First-principles data

* Cd5HgS6 (P31m, #157): PBEsol (remark: without LO-TO splitting) highest phonon wavenumber at q = 0 (without LO–TO splitting) 296 1/cm
* CSe2 (R-3c, #167): HSE06+D3(BJ) (remark: without LO-TO splitting) highest phonon wavenumber at q = 0 (without LO–TO splitting) 1353 1/cm
* Ba2OTe (P4/nmm): PBEsol (remark: without LO-TO splitting) highest phonon wavenumber at q = 0 (without LO–TO splitting) 378 1/cm
* Ni2AuSn (Fm-3m, #225): GAM (remark: without LO-TO splitting) highest phonon wavenumber at q = 0 (without LO–TO splitting) 219 1/cm
* LiInTe2 (P-3m1, #164), under 6 GPa pressure: MACE-MPA-0 (machine-learned potential) (remark: without LO-TO splitting) highest phonon wavenumber at q = 0 (without LO–TO splitting) 291 1/cm
* YMnF6 (Fm-3m, #225): PBEsol (remark: without LO-TO splitting) highest phonon wavenumber at q = 0 (without LO–TO splitting) 618 1/cm
* TeOF2 (P1, #1): r2SCAN+D3(BJ) (remark: without LO-TO splitting) highest phonon wavenumber at q = 0 (without LO–TO splitting) 751 1/cm
* Mg2Ga2O5 (R3m, #160): PBEsol (remark: without LO-TO splitting) highest phonon wavenumber at q = 0 (without LO–TO splitting) 673 1/cm
* Li2MgZnAs2 (P-4m2): BEEF-vdW (remark: without LO-TO splitting) highest phonon wavenumber at q = 0 (without LO–TO splitting) 444 1/cm
* Cu3AsSe3S (R3m, #160): PET-MAD-S 1.6 (machine-learned potential) (remark: without LO-TO splitting) highest phonon wavenumber at q = 0 (without LO–TO splitting) 294 1/cm
* BaSe3 (C2/m): PET-OMat-S (machine-learned potential) (remark: without LO-TO splitting) highest phonon wavenumber at q = 0 (without LO–TO splitting) 167 1/cm
* ordered AgBr0.2I0.8 (I4/mmm, #139): PBEsol (remark: without LO-TO splitting) highest phonon wavenumber at q = 0 (without LO–TO splitting) 125 1/cm
* Rb2MgCdF6 (Fm-3m, #225): WC (remark: without LO-TO splitting) highest phonon wavenumber at q = 0 (without LO–TO splitting) 492 1/cm
* ZrCo2P2 (P-3m1, #164), +3% [11-20] uniaxial strain: HSE06 (remark: without LO-TO splitting) highest phonon wavenumber at q = 0 (without LO–TO splitting) 426 1/cm
* Li2TeF6 (P-31m): SevenNet-l3i5+D3(BJ) (machine-learned potential) (remark: without LO-TO splitting) highest phonon wavenumber at q = 0 (without LO–TO splitting) 501 1/cm
* ZrOsIrAl (F-43m): PET-OMAD-S+D3(BJ) (machine-learned potential) (remark: without LO-TO splitting) highest phonon wavenumber at q = 0 (without LO–TO splitting) 300 1/cm